penetration of atomic nitrogen into the silicon-terminated (021) surface of ZrSi2, axes c < a < b, the most weakly bound atom of an adsorbed layer of 9.8 N atoms/nm² (6 per cell), with the others left on the surface, from its most stable site up to 2.58 Å deep to that 2.58 to 5.16 Å deep
functional: BEEF-vdW on rescaled rev-vdW-DF2 geometries
remark: not checked against measurements; the layer reconstructs the surface, and other reconstructions may be lower; metastable, as a structure with one of the layer's atoms under the surface lies lower
overall barrier (without zero-point energy): 2.37 eV

outward diffusion of S at the Si-terminated hexagonal MoSi2(10-11) surface, 1.4 S atoms/nm², from its most stable site up to 2.15 Å deep to that on the surface
functional: RPBE on rescaled rev-vdW-DF2 geometries
remark: not checked against measurements; a host atom moved far off its site; metastable, as a structure with a displaced host atom lies over 1 eV lower; a lower minimum on the inner side makes the barrier from there higher; the saddle leads to a state with a displaced host atom
overall barrier (without zero-point energy): 0.04 eV

SiO2 (amorphous) with 2.1 × 10¹⁴ OSiMe3/cm² and 2.1 × 10¹⁴ OH/cm², etch step (*O)3Si(OH) + HF(g) + NH3(g) → (*O)2SiF(OH) + *OH + NH3(g) (HF breaking the Si-O back bond, with NH3 as the proton's relay), at the Si that starts bonded to O at 1.60, O at 1.61, O at 1.62 and O at 1.65 Å, whose 1.61 Å bond breaks, 1.45 nm² cell
functional: HSE06-D3(BJ)//r2SCAN+rVV10 with a CCSD(T) cluster correction
remark: r2SCAN+rVV10 missed its lab check on barriers; a better way to the gas may need less; a lower path may exist; a proton is already shared or passed in the adsorbed state; one patch of a glass that a learned potential made; one site of one small amorphous model
overall barrier (largest rise from any state to a later one, desorption included): 2.06 eV

otherwise hydrogen-terminated diamond(110), reaction H(g) + Cl* → HCl(g) (abstraction by a radical) at a surface C atom, a neighbouring C bears H, 1.07 nm² cell
functional: rev-vdW-DF2//r2SCAN+rVV10
remark: r2SCAN+rVV10 missed its lab check on barriers; no saddle was found
overall barrier (largest rise from any state to a later one, desorption included): 0.20 eV